Simulation summary

B2 RuTi by PBE -> average DOS within approximately ±0.2 eV of the Fermi level 0.265 states/eV per atom, mean Fermi velocity ⟨vF⟩ 6.728 10⁵ m/s